Calculated properties

We ran LDA (VWN) on orthorhombic W₂RuAl [Cmmm] and found that its density of electronic states g(E) within roughly 0.2 eV on either side of the Fermi level is 0.818 states/eV per atom.

We ran LDA on cubic AgPtCu₄ [F-43m] and found that its density of electronic states g(E) within roughly 0.2 eV on either side of the Fermi level is 0.392 states/eV per atom.

When hexagonal Zr₃Ag₂PdAl₃ [P-62m] is calculated with r²SCAN, the density of electronic states g(E) within roughly 0.2 eV on either side of the Fermi level is 0.452 states/eV per atom.

When monoclinic Cu₂CdSnSTe₃ [Cm] is calculated with LDA, the density of electronic states g(E) within roughly 0.2 eV on either side of the Fermi level is 0.058 states/eV per atom.